Q: What does DFT-r2SCAN give for Cs₂ZrMo₃O₁₂ (C2/c)?
A: The shortest Mo–O distance is 1.72 angstrom, the shortest Zr–O distance is 2.07 angstrom and the shortest Cs–O distance is 3.15 angstrom.

Task: estimate the DFT-r2SCAN result for Sc₂Rh₃Ga (P-3m1).
Answer: shortest Sc–Rh distance 2.63 angstrom and shortest Rh–Ga distance 2.65 angstrom